[HSE] monoclinic C4H3FN2O2 (space group P21/c): calculated energy band gap = 4.41 eV
[r²SCAN+rVV10] rhombohedral HgTl3Na3Br8 (space group R-3m): calculated minimum direct band gap with spin-orbit coupling = 2.28 eV
[r²SCAN+rVV10] rhombohedral InAcBa3S6 (space group R-3c): calculated energy band gap = 2.64 eV
[r²SCAN] tetragonal Ag3ZrHf (space group P4/nmm): bulk modulus B = 124 GPa
[r²SCAN+rVV10] HfZrBiSb (space group P-3m1): bismuth 6p occupation number per atom = 3.6, centre of gravity of the occupied Bi 6p states with respect to the Fermi energy = -3.15 eV, antimony 5s occupation number per atom = 1.5, centre of gravity of the occupied Sb 5s states with respect to the Fermi energy = -10.54 eV, antimony 5p occupation number per atom = 3.7, centre of gravity of the occupied Sb 5p states with respect to the Fermi energy = -3.86 eV
[r²SCAN] rhombohedral ZrY3O6 (space group R-3): bulk-to-shear modulus ratio = 2.47, longitudinal sound velocity v_L = 6.72 km/s, v_t = 3.44 km/s, Debye-averaged speed of sound = 3.86 km/s, Debye characteristic temperature = 471 K, minimum phonon thermal conductivity = 1.3 W/mK
[r²SCAN+rVV10] tetragonal HgAc2O2 (space group I4/mmm): real part of the dielectric function at 633 nm = 0.74, Im(ε) at 633 nm = 0.72
[r²SCAN] tetragonal MnFe2Ge (space group P4/mmm): ΔE_f = -0.09 eV per atom
[r²SCAN] hexagonal Zn3AuRh2Y3 (space group P-62m): cell volume per atom = 19.4 Å^3/atom
[r²SCAN+rVV10] monoclinic NpKI6 (space group C2/m): cell volume per atom = 45.5 Å^3/atom
[r²SCAN] Sc4GaSnC2 (space group P-6m2): unscreened plasma frequency = 4.53 eV, Fermi velocity v_F (rms) = 9.62 ×10⁵ m/s, ρλ = 23.5 ×10⁻¹⁶ Ω m², plasma frequency along the direction where it is lowest = 0.29 eV, maximum Drude plasma frequency = 5.54 eV, ρλ product along the best axis = 15.7 ×10⁻¹⁶ Ω m²
[r²SCAN+U+rVV10] triclinic C2H6KO10P2V2 (space group P-1): ΔE_f = -1.65 eV per atom